RPBE on r2SCAN geometries gives La on Ta's site in amorphous TaN (mean over sites) (remark: not checked against measurements; a learned potential made the glass) a substitutional defect formation energy (bulk La and bulk Ta reservoirs) of 0.87 eV.

r2SCAN+rVV10 on rescaled rev-vdW-DF2 geometries gives B in place of one Si atom in the top plane of the Ru/Si-terminated CsCl-type RuSi(110) surface (remark: the same calculation in rev-vdW-DF2 missed its lab check on pure metals) a B-on-Si defect formation energy E_f (chemical potentials: gas-phase BH₃ − 3/2 H₂ for B, elemental solid for Si) of 1.26 eV and a segregation energy E_seg with respect to the same type of site at a depth of 4.2 Å (negative if this site is favoured) of 0.52 eV.